r2SCAN gives KMgCrO₄F (Pna2₁, No. 33) a formation energy from the elements of -2.51 eV atom⁻¹.

r2SCAN+U gives V2SiO4 (Pmma) a formation energy from the elements of -2.53 eV atom⁻¹.

r2SCAN gives LaBiTc₂O₁₀ (lanthanum bismuth technetium oxide) (P1, No. 1) a formation energy from the elements of -1.89 eV atom⁻¹.

r2SCAN+rVV10 predicts that Al₂RhTa₃O₆F₁₂ (P3̄, No. 147) has a formation energy from the elements of -3.23 eV atom⁻¹.

r2SCAN predicts that Li₂Mn₂GeAs (P4mm, No. 99) has a formation energy from the elements of -0.45 eV atom⁻¹.

r2SCANh gives Li₅Sc₄ZrIr₄AlSn₅ (I4̄, No. 82) a formation energy from the elements of -0.79 eV atom⁻¹.

PBEsol predicts that Ni₃Hf₇S₁₄ (nickel hafnium sulfide) (P3̄, No. 147) has a formation energy from the elements of -1.41 eV atom⁻¹.

r2SCAN+rVV10 predicts that AgTe₃ (silver telluride) (R3̄m, No. 166) has a formation energy from the elements of 0.04 eV atom⁻¹.

r2SCAN predicts that Dy2MgTa2WN6 (Cmcm) has a formation energy from the elements of -1.44 eV atom⁻¹.

r2SCAN gives Na₂CuAs (sodium copper arsenide) (Cmcm, No. 63) a formation energy from the elements of -0.47 eV atom⁻¹.

r2SCAN gives Pb4Sn2TaAsO13 (Pc) a formation energy from the elements of -1.81 eV atom⁻¹.

r2SCAN predicts that ScTi₃N₄ (scandium titanium nitride) (Pm3̄m, No. 221) has a formation energy from the elements of -1.97 eV atom⁻¹.